Computed values

When a Si dangling bond (backed by two Si and one O) near the interface of HfSiO4 on Si(001) (0.6 Å into the Si from interface 2, the lower (001) face of Si against HfSiO4, total charge 0, reaction: Si-H + H′2 → Si-H′ + HH′) is calculated with HISS + transition-state theory with a kT/h prefactor (remark: one path at one site in one model; the same calculation in HSE06 missed its lab check), the log10 of the zero-point-corrected forward rate per second (at 125 °C) is -14.4, the log10 of the zero-point-corrected forward rate per second (at 400 °C) is -3.0, the log10 of the zero-point-corrected reverse rate per second (at 125 °C) is -14.8 and the log10 of the zero-point-corrected reverse rate per second (at 400 °C) is -3.3.
When an interfacial O vacancy in the GeO2/Ge(001) model 2 (1.5 Å into the Ge from interface 1, total charge 0, reaction: Ge-Ge + H2O → Ge-OH + H-Ge) is calculated with RPBE + transition-state theory with a kT/h prefactor (remark: one path at one site in one model; not checked against measurements), the log10 of the zero-point-corrected forward rate per second (at 125 °C) is -12.6 and the log10 of the zero-point-corrected forward rate per second (at 400 °C) is -1.9.
We ran RPBE + transition-state theory with a kT/h prefactor on a near-interface N dangling bond back-bonded to two Si for Si3N4 on polar GaN faces (2.7 Å into the amorphous Si3N4 from interface 1, the Ga face, (0001), of GaN against Si3N4, total charge 0, reaction: N-H + H′2 → N-H′ + HH′) (remark: one path at one site in one model; only one step of a longer route, starting from an intermediate; not checked against measurements) and found that its log10 of the zero-point-corrected forward rate per second (at 125 °C) is -2.1, its log10 of the zero-point-corrected forward rate per second (at 400 °C) is 4.3, its log10 of the zero-point-corrected reverse rate per second (at 125 °C) is -2.1 and its log10 of the zero-point-corrected reverse rate per second (at 400 °C) is 4.3.
When the oxygen vacancy near the interface between nitrided SiO2 and the polar faces of 4H-SiC (5.6 Å into the amorphous SiO2 from interface 1, the Si face, (0001), of 4H-SiC against nitrided SiO2, total charge 0, reaction: Si-Si + H2O → Si-OH + H-Si) is calculated with HISS + transition-state theory with a kT/h prefactor (remark: one path at one site in one model; may include a change elsewhere in the stack; not checked against measurements), the log10 of the zero-point-corrected forward rate per second (at 125 °C) is -1.4, the log10 of the zero-point-corrected forward rate per second (at 400 °C) is 4.7, the log10 of the zero-point-corrected reverse rate per second (at 125 °C) is -33.9 and the log10 of the zero-point-corrected reverse rate per second (at 400 °C) is -14.6.
We ran HISS + transition-state theory with a kT/h prefactor on an O dangling bond (backed by one Si) near the interface of SiO2 on Si0.5Ge0.5(001) strained to Si (5.3 Å into the amorphous SiO2 from interface 1, total charge 0, reaction: O-H → bare O + H on a nearby anion) (remark: one path at one site in one model; not checked against measurements) and found that its log10 of the zero-point-corrected forward rate per second (at 125 °C) is -25.0, its log10 of the zero-point-corrected forward rate per second (at 400 °C) is -9.3, its log10 of the zero-point-corrected reverse rate per second (at 125 °C) is 7.5 and its log10 of the zero-point-corrected reverse rate per second (at 400 °C) is 9.9.
When a Si DB backed by three Si atoms near the Si(001)/Al2O3 interface (0.5 Å into the Si from interface 2, the lower (001) face of Si against Al2O3, total charge 0, reaction: Si-H → H in one of that atom's back bonds) is calculated with RPBE + transition-state theory with a kT/h prefactor (remark: one path at one site in one model; the same calculation in HSE06 missed its lab check), the log10 of the zero-point-corrected forward rate per second (at 125 °C) is -6.0, the log10 of the zero-point-corrected forward rate per second (at 400 °C) is 2.0, the log10 of the zero-point-corrected reverse rate per second (at 125 °C) is 10.1 and the log10 of the zero-point-corrected reverse rate per second (at 400 °C) is 11.5.
When oxygen vacancy (V_O) in the vicinity of the SiO2/Si(001) interface (1.3 Å into the amorphous SiO2 from interface 1, total charge 0, reaction: Si-Si + HF → Si-F + H-Si) is calculated with HISS + transition-state theory with a kT/h prefactor (remark: one path at one site in one model; not checked against measurements), the log10 of the zero-point-corrected forward rate per second (at 125 °C) is -6.0, the log10 of the zero-point-corrected forward rate per second (at 400 °C) is 2.0, the log10 of the zero-point-corrected reverse rate per second (at 125 °C) is -26.2 and the log10 of the zero-point-corrected reverse rate per second (at 400 °C) is -10.0.
When an O vacancy near the interface of amorphous SiO2 on monolayer MoS2 (4.5 Å into the amorphous SiO2 from interface 1, total charge 0, reaction: Si-Si + H2 → Si-H + H-Si) is calculated with RPBE + transition-state theory with a kT/h prefactor (remark: one path at one site in one model; may include a change elsewhere in the stack; not checked against measurements), the log10 of the zero-point-corrected forward rate per second (at 125 °C) is -23.6, the log10 of the zero-point-corrected forward rate per second (at 400 °C) is -8.4, the log10 of the zero-point-corrected reverse rate per second (at 125 °C) is -21.2 and the log10 of the zero-point-corrected reverse rate per second (at 400 °C) is -7.0.
We ran r2SCAN + transition-state theory with a kT/h prefactor on a regular Ga-O bond near the interface of amorphous SiO2 on β-Ga2O3(-201) (0.0 Å into the β-Ga2O3 from interface 1, total charge 0, reaction: Ga-O + H2O → Ga-OH + H-O) (remark: one path at one site in one model; the bonds that change differ from those named; not checked against measurements) and found that its log10 of the zero-point-corrected forward rate per second (at 125 °C) is 8.2, its log10 of the zero-point-corrected forward rate per second (at 400 °C) is 10.3, its log10 of the zero-point-corrected reverse rate per second (at 125 °C) is 2.7 and its log10 of the zero-point-corrected reverse rate per second (at 400 °C) is 7.1.
When a regular silicon–nitrogen bond near the interface of Si3N4 on the polar faces of Al0.25Ga0.75N (1.1 Å into the amorphous Si3N4 from interface 2, the N face, (000-1), of Al0.25Ga0.75N against Si3N4, total charge 0, reaction: Si-N + HF → Si-F + H-N) is calculated with r2SCAN+rVV10 + transition-state theory with a kT/h prefactor (remark: one path at one site in one model; the bonds that change differ from those named; may include a change elsewhere in the stack; not checked against measurements), the log10 of the zero-point-corrected forward rate per second (at 125 °C) is -26.6, the log10 of the zero-point-corrected forward rate per second (at 400 °C) is -10.3, the log10 of the zero-point-corrected reverse rate per second (at 125 °C) is -29.8 and the log10 of the zero-point-corrected reverse rate per second (at 400 °C) is -12.1.
When a regular Hf-O bond near the interface of orthorhombic Hf0.5Zr0.5O2(100) on amorphous SiO2 (0.2 Å into the orthorhombic Hf0.5Zr0.5O2 from interface 1, total charge 0, reaction: among the atoms of Hf-O + HF, a step that breaks Zr-O, Hf-O, Hf-O, Hf-O, Si-O and F-H and forms Zr-O, Hf-O, Hf-O, Si-F and O-H) is calculated with r2SCAN + transition-state theory with a kT/h prefactor (remark: one path at one site in one model; a more direct path may be much lower; an end point may not be fully relaxed; not checked against measurements), the log10 of the zero-point-corrected forward rate per second (at 125 °C) is -4.8 and the log10 of the zero-point-corrected forward rate per second (at 400 °C) is 2.7.
When a dangling orbital on arsenic back-bonded to one In and two Ga atoms close to where Al2O3 meets the In0.5Ga0.5As(110) surface (1.1 Å into the In0.5Ga0.5As from interface 2, the lower (110) face of In0.5Ga0.5As against Al2O3, total charge 0, reaction: As-H → bare As + H in a nearby bond) is calculated with HSE06 + transition-state theory with a kT/h prefactor (remark: one path at one site in one model; the bonds that change differ from those named; not checked against measurements), the log10 of the zero-point-corrected forward rate per second (at 125 °C) is 2.7 and the log10 of the zero-point-corrected forward rate per second (at 400 °C) is 7.1.
When O-vacancy defect near the interface between Al2SiO5 and GaN(0001) (5.0 Å into the amorphous Al2SiO5 from interface 1, the Ga face, (0001), of GaN against Al2SiO5, total charge 0, reaction: the O vacancy + H2 → 2 H on its cations) is calculated with RPBE + transition-state theory with a kT/h prefactor (remark: one path at one site in one model; may include a change elsewhere in the stack; not checked against measurements), the log10 of the zero-point-corrected forward rate per second (at 125 °C) is -8.8, the log10 of the zero-point-corrected forward rate per second (at 400 °C) is 0.3, the log10 of the zero-point-corrected reverse rate per second (at 125 °C) is -14.0 and the log10 of the zero-point-corrected reverse rate per second (at 400 °C) is -2.8.